Simulation summary

Na₂NiCoF₆ (space group #14) by r2SCAN+U -> Curie temperature T_C 84 K, T_MF 118 K, Curie–Weiss temperature -111 K, bandwidth of spin-wave excitations 31 meV, quadratic spin-wave dispersion coefficient 295 meV Å², exchange stiffness 1.0 pJ/m
NdPtAl (space group Pnma) by r²SCAN -> interband ε_2 at 3 eV 9.0, interband ε_2 at 5 eV 8.7
Nb2Fe3Sn (space group P63/mmc) by r²SCAN -> heat of formation -0.05 eV/atom
CaNiSiO4·H2O (space group Cc) by r2SCAN+U -> electron effective mass at 20° from the normal to the ab plane 10 mₑ, electron effective mass at 20° from the a axis 20 mₑ
Ti3FeIr2Ga2Al (space group Amm2) by r²SCAN (remark: metallic, and in good metals electrons carry most of the heat) -> ratio of bulk to shear moduli (K/G) 2.06, longitudinal speed of sound 5.56 km/s, sound velocity v_T (shear mode) 3.02 km/s, v_m 3.37 km/s, Debye temperature θ_D 409 K, minimum lattice thermal conductivity κ_min 1.1 W/(m K)
In₂Sb₂O₅Cl₂ (space group #2) by r2SCAN+rVV10 -> nearest-neighbour Sb–O distance 1.94 Å, nearest-neighbour In–O distance 2.10 Å, nearest-neighbour In–Cl distance 2.53 Å
Rb₃AgU₂Se₆ (space group #12) by r2SCAN+rVV10 -> atomic volume 30.3 Å³/atom
C₂₀H₁₄Cl₆Hg₃N₄ (space group #2) by r2SCAN+rVV10 shifted to the HSE06 gap -> long-wavelength index of refraction 1.99, ion-clamped dielectric constant 3.96, refractive index at 589 nm 2.16, long-wavelength refractive-index anisotropy 0.517, refractive-index anisotropy at 589 nm 0.787, direct-transition absorption onset at α = 1 × 10⁴ cm⁻¹ 2.69 eV
hexagonal close-packed Xe by r2SCAN+rVV10 -> compression modulus 4 GPa [experiment: Xe (fcc, Fm-3m): bulk modulus = 3.6 GPa (low temperature)]
CrRhIr₂ (space group #40) by r²SCAN -> main component V_zz of the EFG tensor at Cr 0.81 ×10²¹ V/m², (V_xx − V_yy)/V_zz at the Cr site 0.34, magnitude of e²qQ/h at the Cr site 2.93 MHz, position of the highest-frequency peak in the chromium NQR spectrum 1.49 MHz, main component V_zz of the EFG tensor at Rh -1.06 ×10²¹ V/m², (V_xx − V_yy)/V_zz at the Rh site 0.89
UH₂Te (space group #59) by r²SCAN -> m_e* along b 3.4 mₑ, electron effective mass along the a axis 6.9 mₑ, c-axis electron effective mass 12 mₑ
alpha-PdCl₂ by r2SCAN+rVV10 -> energy above the ground-state hull 36 meV/atom, cohesion energy 3.03 eV/atom, calculated density 4.38 g/cm3 [experiment: density = 4 g/cm³ (rhombic); PdCl2 (phase not stated): cohesive energy = 2.83 eV per atom (heats of formation)]
CaVBr4 (space group C2/m) by r2SCAN+U+rVV10 -> vanadium 3d occupation number per atom 3.6, vanadium 3d band centre (filled states only, valence band top at zero) -0.84 eV, bromine 4p occupation number per atom 5.6, bromine 4p band centre (filled states only, valence band top at zero) -2.92 eV
Rb₁₀O₃Br₄ (space group #139) by r2SCAN+rVV10 -> Bader volume averaged over Rb sites 29.2 Å³, Bader volume averaged over O sites 20.0 Å³, Bader volume averaged over Br sites 49.8 Å³
C₁₉H₁₈N₂O (space group #9) by HSE06 -> theoretical bandgap 2.75 eV
Ca₃C₃Br₂ (space group #63) by r2SCAN shifted to the HSE06 gap -> long-wavelength index of refraction 2.24, ion-clamped dielectric constant 5.02, refractive index at 589 nm 2.58, long-wavelength refractive-index anisotropy 0.564, refractive-index anisotropy at 589 nm 1.177, direct-transition absorption onset at α = 1 × 10⁴ cm⁻¹ 2.14 eV
Na₂Sr₃CeO₆ (space group #12) by r²SCAN -> heat of formation -2.80 eV/atom
CsS₂AtO₈ (space group #12) by r²SCAN -> energy above the ground-state hull 0.0 meV/atom, calculated density 3.88 g/cm3, spin-orbit-corrected formation energy per atom -1.371 eV/atom
Bi2Te2O7 (space group C2/m) by r2SCAN shifted to the HSE06 gap -> long-wavelength index of refraction 2.17, ion-clamped dielectric constant 4.69, refractive index at 589 nm 2.24, long-wavelength refractive-index anisotropy 0.245, refractive-index anisotropy at 589 nm 0.279, Abbe number (ν_d) 21
Ca₂Ag₃F₇ (space group #36) by r²SCAN -> silver 4d occupation number per atom 9.9, silver 4d band centre (filled states only, valence band top at zero) -1.04 eV, fluorine 2p occupation number per atom 5.8, fluorine 2p band centre (filled states only, valence band top at zero) -3.61 eV
Nb₂WZn (space group #123) by r²SCAN -> compression modulus 192 GPa
FrAgGeF6 (space group P312) by r²SCAN -> energy above the ground-state hull 23 meV/atom, calculated density 4.60 g/cm3, spin-orbit-corrected formation energy per atom -2.491 eV/atom
Ba₂PdPt₄Ga₃ (space group #115) by r²SCAN -> R(450 nm) 50 %, R(550 nm) 49 %, R(633 nm) 52 %, R(650 nm) 51 %
KGaSi₃O₈ (space group #2) by r²SCAN -> silicon 3p occupation number per atom 0.9, silicon 3p band centre (filled states only, valence band top at zero) -4.38 eV, oxygen 2p occupation number per atom 5.2, oxygen 2p band centre (filled states only, valence band top at zero) -2.49 eV